Computed values

With HSE06 hybrid DFT, we obtain for SrN3Cl (P2_1/m, #11) a heat of formation of -0.9 eV atom⁻¹.
Calculations on CsK2InCl6 (R3, #146) (ε_biax = +1% in the (0001) plane) with DFT (PBEsol) yield a V/N of 34 Å^3/atom.
Calculations on NiPtAl2 (Fm-3m, #225) with rSCAN yield a heat of formation of -0.9 eV atom⁻¹.
With DFT (PBEsol), we obtain for ordered Sc0.25In0.5Al0.25N (Amm2, #38) (at 12 GPa) a theoretical bandgap energy of 1.5 eV.